Computed values

Crystal & Symmetry & Case & Functional & Remark & Result \\
\hline
reaction of SiH$_{2}$(SiH$_{3}$)-SiH$_{3}$ (a silicon cluster model) with H$_{3}$O⁺ in water that hydrolyzes the Si–Si bond & - & adduct-free direct pathway, 1 M etchant, 3 added explicit waters & LC-ωPBE-D3(BJ)/SMD//B3LYP-D4 & this method missed its lab check; probably too high, as the hydronium must stay beside the bond & Gibbs energy barrier at 25 °C (largest rise from the reactants or any minimum reached first) 185.8 kJ/mol; log10 of the Eyring rate per bond in s⁻¹ (25 °C, 1 mol/L of etchant) -19.8 \\
ZrCuSn & Pnma, no. 62 & relaxed using the r2SCAN functional, b the shortest axis and c the longest & DFT (PBEsol) & - & ballistic conductance per area (across the (001) plane) 0.276 ×10¹⁵ S/m²; ballistic conductance per area (across the (100) plane) 0.436 ×10¹⁵ S/m²; ballistic conductance per area (across the (010) plane) 0.290 ×10¹⁵ S/m²; ballistic conductance per area (across the (110) plane) 0.347 ×10¹⁵ S/m²; ballistic conductance per area (across the (101) plane) 0.407 ×10¹⁵ S/m²; ballistic conductance per area (across the (011) plane) 0.290 ×10¹⁵ S/m² \\
4H-SiC & P6$_{3}$mc, no. 186 & B$_{i}$ defect, μ$_{tot}$(q = +3) = 0 μB, μ$_{tot}$(q = +2) = 1 μB, q = +3 in a metastable atomic configuration & HSE06 hybrid DFT & such values missed their lab check & relaxation energy (charge +3, from the geometry of charge +2) 0.52 eV; Huang Rhys factor (charge +3, from the geometry of charge +2) 6.5; effective phonon energy (charge +3, along the +3/+2 configuration coordinate) 75 meV; relaxation energy (charge +2, from the geometry of charge +3) 0.48 eV; Huang Rhys factor (charge +2, from the geometry of charge +3) 6.1; effective phonon energy (charge +2, along the +3/+2 configuration coordinate) 73 meV \\
zincblende AlAs & - & Pd$_{Al}$ defect & HSE06 hybrid DFT & - & highest stable charge 1 e; lowest stable charge -2 e \\